Relaxed structures from a DFT study of the reaction TiCpCl3* → TiCpCl2* + Cl* on Si-terminated C54-TiSi2(111) precovered with 8.8 Cl per nm²

They can include metastable forms and reference structures, such as a clean host or a free molecule. Learned potentials proposed many of the starting structures, and made any amorphous part.

A slab (Cl12Si48Ti24), relaxed in rev-vdW-DF2 with the first 30 atoms held:
84
Lattice="11.8869 0 0 -3.2621 11.4608 0 0 0 27.5" pbc="T T F"
Si 0.07 2.651 6
Si 6.014 2.651 6
Si 2.945 6.471 6
Si 8.889 6.471 6
Si -0.123 10.292 6
Si 5.82 10.292 6
Si 3.042 1.896 6.934
Si 8.986 1.896 6.934
Si -0.026 5.716 6.934
Si 5.917 5.716 6.934
Si 2.849 9.536 6.934
Si 8.792 9.536 6.934
Ti 5.072 0.384 7.256
Ti 11.016 0.384 7.256
Ti 2.004 4.204 7.256
Ti 7.947 4.204 7.256
Ti -1.065 8.024 7.256
Ti 4.879 8.024 7.256
Ti -0.968 3.448 8.19
Ti 4.975 3.448 8.19
Ti 1.907 7.269 8.19
Ti 7.85 7.269 8.19
Ti -1.162 11.089 8.19
Ti 4.782 11.089 8.19
Si 1.062 1.936 8.512
Si 7.005 1.936 8.512
Si 3.937 5.757 8.512
Si 9.88 5.757 8.512
Si 0.868 9.577 8.512
Si 6.812 9.577 8.512
Si 3.999 1.212 9.433
Si 9.941 1.186 9.438
Si 0.929 5.02 9.417
Si 6.898 4.992 9.406
Si -2.095 8.829 9.428
Si 3.801 8.857 9.425
Si 5.758 7.263 9.629
Si 2.907 3.461 9.691
Si -0.151 7.238 9.699
Si 8.672 11.045 9.703
Si 2.719 11.129 9.696
Si 8.844 3.447 9.759
Si -0.034 2.656 10.52
Si -0.225 10.376 10.629
Si 2.861 6.521 10.691
Si 5.983 2.703 10.759
Si 8.919 6.505 10.762
Si 5.785 10.304 10.766
Ti 4.867 5.011 10.901
Ti 7.748 8.745 10.926
Ti 7.943 1.116 11.033
Ti 1.746 8.816 11.004
Ti 1.984 1.207 11.053
Ti -1.039 4.902 11.09
Ti 10.932 0.336 11.92
Ti 4.957 0.374 11.915
Ti 1.865 4.184 11.941
Ti 4.761 7.894 11.896
Ti -1.105 8.086 11.921
Si 3.7 10.162 11.944
Si 0.853 6.543 12.041
Si 6.854 6.49 11.959
Si 3.948 2.737 12.109
Ti 7.851 4.127 12.138
Si -2.161 10.373 12.184
Si 9.927 2.598 12.253
Si 0.433 2.318 13.04
Si 4.329 5.321 13.321
Si 0.636 9.509 13.251
Si 7.847 9.456 13.342
Cl 6.977 0.346 13.474
Si -1.011 5.578 13.483
Si 5.744 3.365 13.582
Cl 3.624 0.091 14.028
Cl 7.511 5.84 14.006
Cl 8.898 2.968 14.212
Cl 6.813 11.194 14.195
Cl 2.479 4.833 14.326
Cl 4.508 7.424 14.261
Cl -1.756 7.522 14.255
Cl 1.45 8.746 15.032
Cl 0.789 1.816 15.066
Cl -0.502 4.941 15.395
Cl 5.71 2.872 15.639
